First-principles data

formula & space group & case & method & remark & result \\
\hline
calcite-type FeBO3 & - & neutral iron vacancy (V_Fe), 40-atom cell, from the pure elements & LAK & doubtful: it includes the strain energy of another functional's geometry & formation energy E_f 8.11 eV \\
Mg2AgGaSe4(100) slab & I-42m & 8.9 Å film & DFT-HSE06 & - & average nearest-neighbor distance 2.433 angstrom; separation of the film's two opposite outermost atomic planes 9.257 angstrom; shortest interatomic distance 2.329 angstrom \\
MgTi5 & P-6m2 & - & DFT-r2SCAN & - & N(E) within ~0.2 eV of E_F 0.870 states/eV per atom \\
InB4Sb5 & Cm & neutral Sb vacancy (next to 3 B), 30-atom cell, from the pure elements & DFT-HSE06 & doubtful: it includes the strain energy of another functional's geometry & formation energy E_f 0.43 eV \\
KNa3H4S4 & P1 & - & DD-r2SCANH & - & strong-absorption onset (α = 10 μm⁻¹) 6.877 eV; reflectivity at 589 nm 4.789 %; index of refraction at 589 nm 1.560; optical extinction coefficient at a wavelength of 589 nm 0.000; index of refraction at 193 nm 1.875; optical extinction coefficient at a wavelength of 193 nm 0.129 \\
Mg3Ga & P-6m2 & (11-20) surface, 7.9 Å film & OFR2 & - & electron work function 3.56 eV \\
YSiO & R-3m & neutral interstitial nitrogen atom (N_i), 24-atom cell, from the pure elements & MS2 & doubtful: it includes the strain energy of another functional's geometry & formation energy E_f 0.92 eV \\
CaTlI3 & - & lead-for-thallium substitution (Pb_Tl) in a sheet, 1 in 6 & DFT-HSE06 & - & substitution energy 1.51 eV \\
Cd5ZnS3Te3 & Cm & neutral cadmium self-interstitial (Cd_i), 36-atom cell & DFT-r2SCAN & doubtful & calculated width of the largest electronic gap close to E_F 0.378 eV \\
Ca$_{4}$IrO$_{6}$ & R$\bar{3}$c & bismuth substitutional on iridium, substituted fraction x = 1/4 & optB88-vdW & - & total magnetic moment per cell 2 Bohr magnetons; maximum site-projected spin moment 0.576 Bohr magnetons \\
Zr2AgAl & P4/mmm & zinc-for-aluminum substitution (Zn_Al), 1 in 8 & DFT-PBEsol & - & substitution energy 0.49 eV \\
BaSrRh2Co2Sn4 & Imma & - & r2SCAN+rVV10 & - & formation energy from the elements -0.37 eV atom⁻¹ \\
YPd6Cu6 & C2/m & neutral palladium antisite on the copper site (Pd_Cu) (site 2 of 2), 26-atom cell & DFT-r2SCAN & - & N(E) within ~0.4 eV of E_F 0.316 states/eV per atom \\
Cd5S3SeTe(010) slab & Imm2 & 6.4 Å film & BEEF-vdW & - & calculated smallest direct gap 1.063 eV \\
Ta2MoAlN2 & P4/nmm & neutral molybdenum antisite on the tantalum site (Mo_Ta) (site 1 of 2), 48-atom cell, from the pure elements & r2SCAN+D3(BJ)-ATM+SOC & doubtful: it includes the strain energy of another functional's geometry & formation energy E_f 1.67 eV \\
Ag2In & P-6m2 & - & DFT-PBEsol & doubtful & N(E) within ~0.4 eV of E_F 0.251 states/eV per atom \\